Simulation summary

r2SCAN on HSE06 geometries run on m-HfO₂, N incorporated on the O sublattice (N(O)), charge +2, spin 1/2, on the O site with 3 Hf at a mean 2.08 Å, about C1 symmetry finished: total net spin on hafnium atoms = 0.01 electrons, total net spin on nitrogen atoms = 0.77 electrons, total net spin on oxygen atoms = 0.23 electrons
DD-PBE0 on HSE06 geometries run on hafnon (HfSiO₄), Hf vacancy (V(Hf)), charge +2, spin 1, about C2 symmetry (remark: the state is in doubt) finished: total net spin on hafnium atoms = -0.02 electrons, total net spin on oxygen atoms = 2.03 electrons, total net spin on silicon atoms = -0.01 electrons
r2SCAN on HSE06 geometries run on HfZrO₄ in Pc, Ti incorporated on the Hf sublattice (Ti(Hf)), polar orthorhombic phase, Hf and Zr in alternate (001) planes, charge +2, spin 1, about C1 symmetry (remark: a lower, rearranged state exists) finished: total net spin on hafnium atoms = -0.01 electrons, total net spin on oxygen atoms = 2.10 electrons, total net spin on titanium atoms = -0.05 electrons, total net spin on zirconium atoms = -0.04 electrons